[r2SCAN meta-GGA] ZrRu2/AlGaN2(10-10) interface: interface energy E_int = 1.13 J/m2
[r2SCAN+rVV10] InSe(0001) [P-6m2] covered by YbSi2(11-20) [P6/mmm]: minimum distance across the interface d_min = 3.07 Å, interface dipole = -0.29 eV
[r2SCAN meta-GGA] α-FeSi2/AlGaN2(000-1) interface: interface energy E_int = 1.01 J/m2
[HSE06 with r2SCAN's spin-orbit shift] MoSi2N4/PtSe2 van der Waals heterostructure: calculated energy gap of PtSe2 = 1.741 eV, calculated energy gap of MoSi2N4 = 2.396 eV
[r2SCAN meta-GGA] Mo(110)/4H-SiC(0001) interface with P on the Si site, 0.61 x 10^14 cm^-2 (remark: the reference site may not be converged; an idealized interface; this method failed its lab check on Si and Ge): difference in dopant formation energy, interface minus bulk 4H-SiC = -1.56 eV
[r2SCAN+rVV10] P3221 SiO2(10-10) on P-6m2 WC(11-20) (remark: an idealized interface; this method failed its lab check): ion-clamped inverse interfacial capacitance Ci⁻¹ = -2.4 m²/F, EOT adder in the frozen-ion approximation = -0.8 Å
[r2SCAN meta-GGA] TaPd3 on 6H-SiC(0001): interface energy E_int = 1.30 J/m2
[a dielectric-dependent hybrid + spin-orbit coupling] KTa0.5Nb0.5O3–SrHf0.25Ti0.75O3 heterointerface, strained to SrHf0.25Ti0.75O3 (001): valence band offset (KTa0.5Nb0.5O3 relative to SrHf0.25Ti0.75O3) = -0.114 eV, calculated energy gap of KTa0.5Nb0.5O3 = 3.337 eV, calculated energy gap of SrHf0.25Ti0.75O3 = 3.691 eV
[HSE06 + spin-orbit coupling] InP–In0.875Ga0.125As0.5625P0.4375 heterointerface, strained to InP (001): conduction band offset (In0.875Ga0.125As0.5625P0.4375 relative to InP) = -0.254 eV, valence band offset (InP relative to In0.875Ga0.125As0.5625P0.4375) = -0.322 eV, calculated energy gap of InP = 1.384 eV, calculated energy gap of In0.875Ga0.125As0.5625P0.4375 = 0.808 eV
[r2SCAN meta-GGA] Pt/GaSb(001) interface: interface energy E_int = -1.38 J/m2
[r2SCAN with HSE06 band edges] a-Al2O3 covered by crystalline W3ZrN4, with 2 O/nm² at the interface (remark: a learned potential made the glass; doubtful): Schottky barrier height for holes = 3.141 eV
[r2SCAN meta-GGA] film of a-Sn0.5Ti0.5O1.45N0.36 on GaN (remark: a learned potential made the glass): gate dielectric density = 4.715 g/cm^3, ε_inf (insulator) = 5.062